formula & space group & case & theory & result \\
\hline
As2 Co2 Sr1 & #139 & - & DFT (r2SCAN) & enthalpy of formation -0.62 eV per atom \\
Pt2Cu3 & R-3m & +2.4% biaxial strain in the (0001) plane & MEAM (force field) & mean atomic volume 13.7 Å3/atom \\